## (100) SbY2 surface in I4/mmm, tetragonal, 4.4 Å thick layer
HISS+SOC results
theoretical bandgap energy: 0.00 eV

## Cu2LaP2 in Fmmm, orthorhombic
mBEEF results
theoretical bandgap energy: 0.00 eV

## (001) PbPo surface in Fm-3m, cubic, 16.4 Å thick layer
HSE12s results
theoretical bandgap energy: 0.71 eV

## (001) AgAu2Cu2Pd2 surface in C2/m, monoclinic, 11.8 Å thick layer
HSE06 results
theoretical bandgap energy: 0.00 eV

## (10-11) CuPd2Sn4 surface in R-3m, rhombohedral, 7.4 Å thick layer
HSE06 results
theoretical bandgap energy: 0.00 eV

## In8As2PSb5 in Cm
N12 results
theoretical bandgap energy: 0.00 eV

## (101) In2Ir surface in I4/mcm, tetragonal, 10.7 Å thick layer
mBEEF results
theoretical bandgap energy: 0.00 eV

## (10-10) C14 Laves phase EuMg2 surface, 16.2 Å thick layer
PBEsol results
theoretical bandgap energy: 0.00 eV